Simulation summary

crystal	space group	functional	remark	PoSe2–PoS2 mixing energy (C2/m endmembers as reference) [meV per atom]
Po3SeS5	No. 1	SCAN	doubtful: it includes the strain energy of another functional's geometry	2.757